fluorinated monoclinic HfO2(001), with 7.6 bridging F per nm², B atom (bonded to 4 H and B; 1.8 Å above the adsorbate-free surface's top heavy atom) of intact adsorbed B2H6, coverage 0.95 per nm² / PBEsol ΔSCF on r²SCAN+rVV10 geometries (remark: its lab check passed, but had no case like this; one of several forms of this termination; the surface is metastable, as it has a lower form; at best metastable, as a reacted form is lower) / BE(B 1s) relative to E_vac of the surface prior to adsorption (single-line experimental calibration) 196.54 eV